Computed values

Formula  Space group  System  Method  Remark  Result
amorphous TiO2 with 4.1 OH/nm²  -  reaction O-H* + HfCp(NMe2)3 → O-Hf(C5H5)(NMe2)2* + HNMe2 (HfCp(NMe2)3 = (cyclopentadienyl)tris(dimethylamido)hafnium), 1.46 nm² surface unit cell  HSE06-D3(BJ)//r²SCAN+rVV10  not checked against measurements; one patch of a glass that a learned potential made  reaction energy before product desorption, relative to the separated reactants -3.54 eV; ΔEr for non-interacting reactants going to non-interacting products -2.03 eV; reaction energy for desorption of the gaseous product 1.51 eV
HfO2:Ba (3.12 cat%) in the monoclinic P21/c phase with compensating V_O on 1.56% of sites  -  Hf31BaO63 SQS supercell, one configuration, matched to the polar phase's (111) plane at 0% biaxial strain, own lowest-energy orientation  r²SCAN+rVV10  the monoclinic phase is strongly distorted  crystal volume per cation-sublattice site 35.24 Å^3; σ∥ (mean in-plane stress, tensile positive) 2.2 GPa
(001)-oriented SrRuO3/P4mm-BaTiO3/SrRuO3 heterostructure with RuO2-terminated electrodes under short-circuit boundary conditions  -  17 cation planes thick, ending in BaO, cubic perovskite SrRuO3 strained to fit the film, abrupt single-domain model, with Sr in place of all the outermost cations at its top interface, polarized toward the top interface  PBEsol on r²SCAN+rVV10 geometries  not checked against measurements; sensitive to spin; a band edge may be pinned at the Fermi level; sensitive to spin in the reference capacitor  top-interface n-type SBH change from its stoichiometric value 0.03 eV
wurtzite aluminum nitride  No. 186  C dopant on a N site, charge +1, spin 1, about C1 symmetry, nucleus: C with 4 Al at 1.97 to 2.15 Å, part of the defect and with the most spin  r²SCAN on HSE06 geometries  -  Voronoi spin population of the atom 1.189 electrons